Calculated properties

AM05 run on In3Pt2La3(10-10) surface [P-62m, hexagonal], 6.7 Å film finished: work function = 2.43 eV
PBEsol run on Pd5Mo [Cmmm, orthorhombic], point defect V_Pd^{0} (site 2 of 3), 36-atom cell finished: N(E) within ~0.4 eV of E_F = 0.940 states/eV per atom
SevenNet-0 (machine-learned potential) run on Ca3Ga4Al2 [C2/m] finished: G_VRH = 14.74 GPa, Young's modulus (Voigt–Reuss–Hill average) = 39.96 GPa, Voigt-Reuss-Hill Poisson ratio ν_VRH = 0.356, longitudinal sound speed in the polycrystalline material = 4.201 km/s, transverse elastic wave velocity in the polycrystal = 1.987 km/s, θ_D from elastic constants = 236.2 K
r2SCAN run on Ga3AlP2Sb2 [P3m1] finished: average volume per atom = 24.5 Å^3/atom
r2SCAN run on L21 Ru2TiGe(110) surface, 10.6 Å film finished: computed bandgap energy = 0.00 eV
optB88-vdW run on AuMoTi2(110) surface [Fm-3m, cubic], 8.9 Å film finished: work function = 4.71 eV
r2SCAN run on GaFeV3Se8 [R3m, rhombohedral], point defect Vac_V^{0}, 26-atom cell (remark: doubtful: the cells may differ in a second way, such as a distortion that only some of them made, so their differences needn't come from the stated change) finished: maximum atomic displacement in the host lattice = 0.450 Å
HSE06 run on AlHf6As2(10-10) surface [P-62m, hexagonal], 18.8 Å film (remark: doubtful: it includes the strain energy of another functional's geometry) finished: surface energy σ = 1.86 J m⁻²
PET-OMAD-S (machine-learned potential) run on SnCu2AgSe4 [I-42m, tetragonal], point defect V_Se^{0}, 32-atom cell, from the pure elements finished: defect formation energy = 1.44 eV
EAM (force field) run on Al4Cu2Ni3Pt [P3m1, trigonal] (remark: without LO-TO splitting) finished: top zone-centre optical mode = 337 cm^-1
HSE06 run on AlIn2N3(100) surface [I-4m2, tetragonal], 6.7 Å film finished: computed smallest valence-to-conduction band gap at the same k-point = 1.598 eV
r2SCAN run on Au2Ba5O8 [I4/mmm, tetragonal], point defect V_O^{0}, 30-atom cell finished: average outward relaxation of the first-neighbor shell around the defect = -0.161 Å, maximum atomic displacement in the host lattice = 0.428 Å